Calculated properties

[optB88-vdW] Heusler ScPd₂In, platinum substitutional on palladium, substituted fraction x = 1/16: electronic DOS in a window of about ±0.4 eV centered on the Fermi energy = 0.537 states/eV per atom
[mTASK] Ca4AuAg2In (R-3m), Pt substituting for Au, 1 in 4: electronic DOS in a window of about ±0.4 eV centered on the Fermi energy = 0.431 states/eV per atom
[PBEsol] FePt₂Ni (P4/mmm, no. 123): electronic DOS in a window of about ±0.4 eV centered on the Fermi energy = 0.956 states/eV per atom, spin polarization near E_F = -50.68 %, largest atomic spin magnetic moment = 3.174 μ_B
[r2SCAN+SOC] Y₂PdGa₂ (C2/m, no. 12), zinc substitutional on gallium (4-fold site), dopant: Zn, 25%: electronic DOS in a window of about ±0.4 eV centered on the Fermi energy = 0.662 states/eV per atom
[PBEsol] Ba2Ca7 (P-31m): electronic DOS in a window of about ±0.4 eV centered on the Fermi energy = 1.341 states/eV per atom
[HISS] Ta₁₀Ga₆C (P-31m, no. 162), neutral oxygen in an interstitial position, 34-site supercell: electronic DOS in a window of about ±0.4 eV centered on the Fermi energy = 0.236 states/eV per atom
[EV93] Ti₄MnIr (P4/mmm, no. 123), silver substitutional on iridium, substituted fraction x = 1/4: electronic DOS in a window of about ±0.4 eV centered on the Fermi energy = 1.161 states/eV per atom, spin polarization near E_F = -18.87 %, largest atomic spin magnetic moment = 0.965 μ_B
[r2SCAN] Zr2NiAl8 (P4/mmm), Mn substituting for Ni, 1 in 4: electronic DOS in a window of about ±0.4 eV centered on the Fermi energy = 0.358 states/eV per atom
[PBEsol] PdAu₂Sn₃ (R-3c, no. 167), silver substitutional on palladium, substituted fraction x = 1/4: electronic DOS in a window of about ±0.4 eV centered on the Fermi energy = 0.358 states/eV per atom
[PBEsol] Hf₈Ni₆CuAu (Cm, no. 8): electronic DOS in a window of about ±0.4 eV centered on the Fermi energy = 0.754 states/eV per atom, ΔE_mix vs. Pm Hf₄Ni₃Au and Pm Hf₄Ni₃Cu = -0.798 meV atom⁻¹
[r2SCAN] antiperovskite Mn4N (Pm-3m): electronic DOS in a window of about ±0.4 eV centered on the Fermi energy = 0.786 states/eV per atom, spin polarization near E_F = -52.43 %, largest atomic spin magnetic moment = 3.897 μ_B [measured: ordered moment 0.9 μB (for Mn, face-centre Mn site, antiparallel to corner Mn)]
[LDA] ordered Hf₀.₅Zr₀.₅NiGe₂ (P4mm, no. 99), platinum substitutional on nickel, substituted fraction x = 1/8: electronic DOS in a window of about ±0.4 eV centered on the Fermi energy = 0.611 states/eV per atom